Simulation summary

CdIn (space group P6₃/mmc)
functional: r²SCAN+rVV10
current spin polarization (I_maj − I_min)/(I_maj + I_min): 0.00 %
vF (rms): 12.88 10⁵ m/s
lowest intraband plasma frequency over all polarization directions: 7.42 eV
resistivity scaling figure of merit ρ0 × λ: 10.9 10⁻¹⁶ Ω m²
ρλ along the best axis: 10.6 10⁻¹⁶ Ω m²
ρ × λ (worst-case axis): 11.7 10⁻¹⁶ Ω m²